Simulation summary

* S1 Se3 Sn2, substitutional Al on the Sn site (Al_Sn) (next to 6 Se) in a sheet, 1 out of 12: DFT (r2SCAN) (remark: doubtful: the moment doesn't fit the electron count, so bands are partly filled on this k-mesh) net spin moment of the cell 0.850 μB, largest spin moment on one atom 0.039 μB
* cubic strontium titanium trioxide in #221, substitutional La on the Sr site (La_Sr), 1 out of 8: AM05 (remark: doubtful) net spin moment of the cell 0.000 μB, largest spin moment on one atom 0.000 μB
* Ga1 In1 O3 in #161, neutral Ga-site vacancy (V_Ga), supercell size: 40 atoms: DFT-LDA net spin moment of the cell 3 μB, largest spin moment on one atom 0.415 μB
* Ge4Si in I-4m2, Mn substituting for Si, 1 in 6: DFT (r2SCAN) net spin moment of the cell 3 μB, largest spin moment on one atom 3.624 μB
* cristobalite-type boron orthophosphate in #82, substitutional Si on the P site (Si_P), 1 out of 5: DFT (PBEsol) net spin moment of the cell 1 μB, largest spin moment on one atom 0.166 μB
* Ba3 O9 Ti2 Zr1 in #38, neutral Ba-site vacancy (V_Ba) (site 1 of 2), supercell size: 30 atoms: DFT (r2SCAN) net spin moment of the cell 1.997 μB, largest spin moment on one atom 0.219 μB
* corundum-type diindium trioxide, substitutional Ce on the In site (Ce_In), dopant: Ce, 12.5%: DFT (PBEsol) (remark: doubtful) net spin moment of the cell 0.467 μB, largest spin moment on one atom 0.467 μB
* Al2 Ga1 N4 Sc1 in #6, substitutional Mg on the Sc site (Mg_Sc), biaxial ε∥ = +3% in (010) ∥ {11-20}_hex of the parent lattice, 1 of every 4: DFT (r2SCAN) net spin moment of the cell 1 μB, largest spin moment on one atom 0.315 μB
* LaBN2 in P-1, neutral B interstitial, 24-atom cell: DFT (PBEsol) net spin moment of the cell 0.999 μB, largest spin moment on one atom 0.070 μB
* orthorhombic lithium gallium diselenide, substitutional Sb on the Se site (Sb_Se) (site 1 of 2), 1 out of 16: DFT (PBEsol) net spin moment of the cell 1 μB, largest spin moment on one atom 0.274 μB
* Cr1 Fe1 O3 in #148, neutral Cr-site vacancy (V_Cr), supercell size: 40 atoms: PBEsol+U net spin moment of the cell 22 μB, largest spin moment on one atom 3.873 μB
* monoclinic lithium metaborate, neutral B-site vacancy (V_B), supercell size: 32 atoms: r²SCAN+rVV10 net spin moment of the cell 1 μB, largest spin moment on one atom 0.481 μB